Computed values

* gaseous Ru(CO)2(PH3), name: dicarbonyl(phosphine)ruthenium: B2GP-PLYP-D3(BJ)//ωB97X-D3(BJ) (remark: not checked against measurements) vertical ionization energy 7.26 eV, adiabatic ionization energy 7.15 eV, vertical electron affinity 1.11 eV, adiabatic electron affinity 1.40 eV, anion vertical detachment energy 1.88 eV
* gaseous PbS, name: lead monosulfide: PBE0-D3(BJ)//ωB97X-D3(BJ) (remark: not checked against measurements) vertical ionization energy 9.02 eV, adiabatic ionization energy 8.72 eV, vertical electron affinity 1.00 eV, adiabatic electron affinity 1.14 eV, anion vertical detachment energy 1.18 eV
* gaseous InMe(NMe2), name: (dimethylamido)(methyl)indium: ωB97M-V//ωB97X-D3(BJ) (remark: not checked against measurements) vertical ionization energy 7.24 eV, adiabatic ionization energy 6.10 eV, vertical electron affinity 1.16 eV, adiabatic electron affinity 1.62 eV, anion vertical detachment energy 1.88 eV
* gaseous GaMe(NMe2), name: (dimethylamido)(methyl)gallium: PBE0-D3(BJ)//ωB97X-D3(BJ) (remark: not checked against measurements) vertical ionization energy 7.30 eV, adiabatic ionization energy 6.10 eV, vertical electron affinity 0.72 eV, adiabatic electron affinity 1.18 eV, anion vertical detachment energy 1.49 eV
* gaseous Mo(NtBu)Cl, name: (tert-butylimido)chloromolybdenum: r²SCAN-D4//ωB97X-D3(BJ) (remark: not checked against measurements) vertical ionization energy 7.91 eV, adiabatic ionization energy 7.29 eV, vertical electron affinity 0.83 eV, adiabatic electron affinity 0.90 eV, anion vertical detachment energy 0.91 eV
* gaseous SiH(NH2), name: amidohydridosilicon: r²SCAN-D4//ωB97X-D3(BJ) (remark: not checked against measurements) vertical ionization energy 8.60 eV, adiabatic ionization energy 8.23 eV
* gaseous SiMe2(SH), name: dimethyl(sulfanyl)silicon: PBE0-D3(BJ)//ωB97X-D3(BJ) (remark: not checked against measurements) vertical ionization energy 7.40 eV, adiabatic ionization energy 6.33 eV, vertical electron affinity 0.52 eV, adiabatic electron affinity 1.26 eV, anion vertical detachment energy 1.99 eV
* gaseous ReO2Cl3, name: trichlorodioxorhenium: ωB97M-V//ωB97X-D3(BJ) (remark: not checked against measurements) vertical ionization energy 11.08 eV, adiabatic ionization energy 10.44 eV, vertical electron affinity 3.62 eV, adiabatic electron affinity 4.03 eV, anion vertical detachment energy 4.42 eV
* gaseous MoS2, name: molybdenum disulfide: ωB97M-V//ωB97X-D3(BJ) (remark: not checked against measurements; spin-contaminated) vertical ionization energy 8.24 eV
* gaseous RhF5, name: rhodium pentafluoride: B2GP-PLYP-D3(BJ)//ωB97X-D3(BJ) (remark: not checked against measurements) vertical ionization energy 12.89 eV, adiabatic ionization energy 12.58 eV, vertical electron affinity 5.22 eV, adiabatic electron affinity 5.71 eV
* gaseous Bi(OtBu)3, name: tris(tert-butoxo)bismuth: PBE0-D3(BJ)//ωB97X-D3(BJ) (remark: not checked against measurements) vertical ionization energy 8.36 eV, adiabatic ionization energy 8.09 eV, adiabatic electron affinity 0.84 eV, anion vertical detachment energy 2.25 eV
* gaseous YMe, name: methylyttrium: PBE0-D3(BJ)//ωB97X-D3(BJ) (remark: not checked against measurements) vertical ionization energy 5.98 eV, adiabatic ionization energy 5.96 eV
* gaseous (CH2SiH2)2, name: 1,3-disilacyclobutane: CCSD(T)//ωB97X-D3(BJ) vertical ionization energy 9.92 eV, adiabatic ionization energy 9.22 eV
* gaseous La(iPrCp), name: (isopropylcyclopentadienyl)lanthanum: r²SCAN-D4//ωB97X-D3(BJ) (remark: not checked against measurements; a ground state's spin is unsure; not a one-electron transition, so may not be a spectrum's first strong band) vertical ionization energy 4.83 eV
* gaseous Ti(NMe2)4, name: tetrakis(dimethylamido)titanium (TDMAT): ωB97M-V//ωB97X-D3(BJ) (remark: not checked against measurements) vertical ionization energy 7.50 eV, adiabatic ionization energy 6.81 eV, adiabatic electron affinity 0.54 eV, anion vertical detachment energy 1.06 eV
* gaseous HfPh(OMe)3, name: trimethoxo(phenyl)hafnium: ωB97M-V//ωB97X-D3(BJ) (remark: not checked against measurements) vertical ionization energy 8.55 eV, adiabatic ionization energy (the cation is rearranged) 7.86 eV
* gaseous Ir(C2H4)2, name: bis(ethylene)iridium: r²SCAN-D4//ωB97X-D3(BJ) (remark: not checked against measurements) vertical ionization energy 7.47 eV, adiabatic electron affinity 0.82 eV, anion vertical detachment energy 1.28 eV
* gaseous NiCl2(thf), name: dichloro(tetrahydrofuran)nickel: ωB97M-V//ωB97X-D3(BJ) (remark: not checked against measurements) vertical ionization energy 10.10 eV, vertical electron affinity 1.80 eV, adiabatic electron affinity 2.07 eV, anion vertical detachment energy 2.39 eV
* gaseous SiH3(OPh), name: (phenoxy)silane: CCSD(T)//ωB97X-D3(BJ) (remark: not checked against measurements) vertical ionization energy 8.73 eV, adiabatic ionization energy 8.36 eV
* gaseous AlH3(NEtMe2), name: (ethyldimethylamine)trihydridoaluminium (DMEAA): CCSD(T)//ωB97X-D3(BJ) (remark: not checked against measurements) vertical ionization energy 9.75 eV, adiabatic ionization energy 8.55 eV
* gaseous SiMe3(iBu), name: isobutyltrimethylsilane: r²SCAN-D4//ωB97X-D3(BJ) (remark: not checked against measurements) vertical ionization energy 9.28 eV, adiabatic ionization energy 8.43 eV
* gaseous AsH3, name: arsine: r²SCAN-D4//ωB97X-D3(BJ) (remark: this method's mean absolute error is over its lab check's limit) vertical ionization energy 10.43 eV
* gaseous NbBr3, name: niobium tribromide: CCSD(T)//ωB97X-D3(BJ) (remark: not checked against measurements) vertical ionization energy 7.85 eV, adiabatic ionization energy 7.72 eV, vertical electron affinity 2.02 eV, adiabatic electron affinity 2.32 eV, anion vertical detachment energy 2.53 eV
* gaseous MgCpBr, name: bromo(cyclopentadienyl)magnesium: B2GP-PLYP-D3(BJ)//ωB97X-D3(BJ) (remark: not checked against measurements) vertical ionization energy 9.22 eV, adiabatic ionization energy 8.82 eV, adiabatic electron affinity 0.35 eV, anion vertical detachment energy 1.21 eV
* gaseous InMe2(iBu), name: isobutyldimethylindium: PBE0-D3(BJ)//ωB97X-D3(BJ) (remark: not checked against measurements) vertical ionization energy 8.34 eV, adiabatic ionization energy 7.41 eV, adiabatic electron affinity 0.29 eV, anion vertical detachment energy 1.01 eV
* gaseous BF(NH2)2, name: diaminofluoroborane: B2GP-PLYP-D3(BJ)//ωB97X-D3(BJ) vertical ionization energy 9.77 eV
* gaseous n-C3F7I, name: heptafluoro-1-iodopropane: B2GP-PLYP-D3(BJ)//ωB97X-D3(BJ) vertical ionization energy 10.35 eV, adiabatic ionization energy 10.05 eV
* gaseous Si(OMe)3(StBu), name: (tert-butanethiolato)trimethoxysilane: r²SCAN-D4//ωB97X-D3(BJ) (remark: not checked against measurements) vertical ionization energy 8.54 eV, adiabatic ionization energy 8.05 eV, adiabatic electron affinity (the anion is in loosely held pieces) 0.59 eV, anion vertical detachment energy (the anion is in loosely held pieces) 3.14 eV
* gaseous Zr(NH2)3(NMe2), name: triamido(dimethylamido)zirconium: PBE0-D3(BJ)//ωB97X-D3(BJ) (remark: not checked against measurements) vertical ionization energy 7.79 eV, adiabatic ionization energy 6.92 eV
* gaseous TaEtCl4, name: tetrachloro(ethyl)tantalum: ωB97M-V//ωB97X-D3(BJ) (remark: not checked against measurements) vertical ionization energy 10.31 eV, adiabatic ionization energy 8.72 eV, vertical electron affinity 1.99 eV, adiabatic electron affinity 2.28 eV, anion vertical detachment energy 2.56 eV
* gaseous SH(OEt), name: ethoxohydridosulfur: PBE0-D3(BJ)//ωB97X-D3(BJ) (remark: not checked against measurements) vertical ionization energy 9.30 eV, adiabatic ionization energy 8.54 eV, adiabatic electron affinity 0.38 eV, anion vertical detachment energy 2.35 eV
* gaseous SnHI3, name: hydridotriiodotin: CCSD(T)//ωB97X-D3(BJ) (remark: not checked against measurements) vertical ionization energy 9.54 eV, adiabatic ionization energy 9.18 eV, adiabatic electron affinity 2.22 eV